Calculated properties

1. additional gold atom in the amorphous Ti42Si8N50 matrix, largest-void insertion with ionic relaxation, mean of the per-site values: DFT (r2SCAN) (remark: not checked against measurements; a learned potential made the glass; the glass settled further at some sites) E_sol (ref. bulk Au) 0.48 eV